Crystal & Case & Functional & Remark & O 1s binding energy shift in the initial-state approximation, relative to the O mean in the pristine film [eV] & Initial-state O 1s core-level binding energy shift relative to the same atom in the defect-free structure [eV] \\
\hline
a-InGaO (In:Ga = 1:2) & O atom (bonded to 1 In and 2 Ga; 3.19 Å from the defect) at an O vacancy (charge +2; the missing O was bonded to 1 In and 2 Ga; nearest metals Ga at 2.0 Å, Ga at 2.3 Å, In at 2.5 Å, Ga at 2.9 Å and Ga at 3.1 Å) & r2SCAN & not checked against measurements; a learned potential made the glass; without the cell's charged background, about 0.2 eV higher per unit of positive charge; with the core hole its sign may differ & 0.69 & 0.60 \\
amorphous In-Ga oxide (In:Ga = 1:5) & O atom (bonded to 2 Ga; to 1 In and 2 Ga without the defect; 2.03 Å from the defect) at an O vacancy (charge +2; the missing O was bonded to 1 In and 2 Ga; nearest metals Ga at 2.1 Å, Ga at 2.3 Å, In at 2.4 Å, Ga at 3.1 Å and Ga at 3.2 Å) & r2SCAN & not checked against measurements; a learned potential made the glass; includes a lasting rearrangement of the glass; without the cell's charged background, about 0.2 eV higher per unit of positive charge; with the core hole its sign may differ & -1.01 & -0.63 \\